Computed values

formula; symmetry; case; functional; result
Si₂Ti; Cmcm; Mn diffusion via vacancies, on Ti's site, paired with a vacancy of Ti, axes a < c < b; optB86b-vdW on r2SCAN geometries; magnetic moment of Mn at the transition state 1.08 μ_B
Cu; Fm3̄m; substitutional Mn-F pair (both on Cu sites), 108-site supercell, 4.00 Å apart, on lattice sites 3.57 Å apart, sharing no host neighbours; DFT (r2SCAN); "magnetic moment on the Mn atom 3.91 μ_B; magnetic moment on the F atom 0.00 μ_B"
RhSi; Pnma; Mn interstitial (Mnᵢ); RPBE on r2SCAN geometries; magnetic moment on the Mn atom 2.15 μ_B
Os; P6₃/mmc; substitutional Mn (Mn_Os); PBEsol on r2SCAN geometries; magnetic moment on the Mn atom 0 μ_B